Compound; Case; Method; Remark; Calculated band center of the minority-spin Sn p states within the gap relative to E_VBM [eV]; Calculated onset of the minority-spin Sn p-derived gap state above the VBM [eV]; Calculated top of the minority-spin-channel Sn p defect band in the gap, referenced to the VBM [eV]; Filling fraction of the minority-spin Sn p state in the bandgap [%]; Minority-spin Sn p gap-level weight on Sn [%]
P63mc phase of GaN incorporating 2.7×10²¹ Sn atoms per cm³ in place of 6.25% of its N atoms; periodic array of neutral dopants, at the undoped r2SCAN lattice, no spin-orbit coupling; r²SCAN; not checked against measurements; 1.29; 0.79; 1.82; 100; 35